[r2SCAN] (111̄)-oriented monoclinic Ac₂Be₂O₅ surface (C2/c): valence band maximum below the vacuum level = 4.64 eV
[AMSET (on r²SCAN's bands)] rhombohedral InGeSe₃ (R3̄), wavelength: 470, thickness: 400, diameter: 20, bias: 0.8, gap: HSE06, bands: semilocal: electron mobility (μ_e) in the PD = 314.0 cm²/Vs, μ_p in the photodiode = 26.6 cm²/Vs
[r²SCAN+rVV10] orthorhombic TiTeSe₂O₈ (Aem2): cell volume per atom = 12.2 Å3/atom
[r2SCAN] orthorhombic Ta₃Ge (Cmcm): shear modulus = 93 GPa, modulus of elasticity in tension = 243 GPa
[phonons alone in r²SCAN, at 300 K] hexagonal TbNi₂Al₃ (P6/mmm): electronic mean free path ℓ at T = 300 K calculated with r²SCAN = 14.4 nm
[HSE06] triclinic Mg₂AsI₆Br (P1̄): calculated E_g (direct) = 3.30 eV, calculated fundamental gap including spin–orbit effects = 3.03 eV, D_calc = 3.62 g/cm3, energy relative to the most stable decomposition products = 7 meV/atom
[r2SCAN] (100)-oriented orthorhombic InZrF₅ surface (Cmce): E_surf = 0.16 J m-2
[HSE06] rhombohedral Ho₆ReO₁₂ (R3̄) (remark: 4f levels left out): calculated band-gap energy = 1.64 eV
[r2SCAN] monoclinic Ti₂VWC₄ (P2/m): magnetic moment per atom = 0.00 Bohr magnetons per atom
[optB86b-vdW] monoclinic Cs₆SBr (C2/m): E_f = -0.84 eV/atom
[phonons alone in r²SCAN, at 300 K] NbW3 (Fm-3m): electronic mean free path ℓ at T = 300 K calculated with r²SCAN = 20.8 nm
[r2SCAN] cubic Sr₃YO₄ (Pm3̄m): cell volume per atom = 16.1 Å3/atom
[derived from AMSET without the carriers' screening of phonons (r²SCAN's bands fitted to HSE06's, with spin-orbit coupling), and from the phonons' Boltzmann equation (r²SCAN+rVV10)] Bi2SeS2 (Pnma): maximum p-type thermoelectric figure of merit at 900 K (κ_L scaled from 300 K) = 0.6
[r2SCAN] tetragonal Mg₄Ag₃AuSb₄ (I4̄c2): calculated band-gap energy = 0.00 eV
[r2SCAN] tetragonal CdIn₂SnP₄ (I4̄2m): E_f = -0.28 eV/atom
[r2SCAN] orthorhombic Mn₈InSn₃S₁₆ (Pmmm): magnetic moment per atom = 0.00 Bohr magnetons per atom
[HSE06+D3] rhombohedral MgGe₄S₂ (R3̄m): calculated E_g (direct) = 1.21 eV, D_calc = 4.26 g/cm3, energy relative to the most stable decomposition products = 20 meV/atom
[r2SCAN] tetragonal La₂SnO (P4/nmm): calculated band-gap energy = 0.00 eV
[Ziman's formula (on r²SCAN's electron-phonon coupling, with PBEsol's spin-orbit correction)] trigonal ScHfTiN₃ (P3m1), spin-orbit: if heavy: relative increase in electron-phonon resistivity with temperature at 300 K in r²SCAN (spin-orbit correction included, if any) = 0.436 % per K
[r²SCAN+U with independent particles and r²SCAN+U's gap, at long wavelengths] Ti3O5 (Cc): long-wavelength birefringence in the independent-particle approximation = 0.378, static refractive index in the independent-particle approximation = 2.71; vs measured: Ti3O5 (C2/m): refractive index = 2.19 (at 589 nm, least principal value)
[r²SCAN+rVV10] 2H-WS₂: D_calc = 7.58 g/cm3, energy relative to the most stable decomposition products = -916 meV/atom, energy of cohesion = 5.77 eV/atom; vs measured: density = 7.5 g/cm³ (tungstenite, hexagonal, 283 K), cohesive energy = 5.78 eV per atom
[r2SCAN] hexagonal SrWSiN₄ (P6₃): energy relative to the most stable decomposition products = -17 meV/atom
[r2SCAN] tetragonal Co₃Ni₄Zn (I4/mmm): magnetic moment per atom = 1.01 Bohr magnetons per atom
[time-dependent r²SCAN] orthorhombic Th₂S₃ (Pnma): position of the main maximum of −Im(1/ε) in TD-DFT = 27.6 eV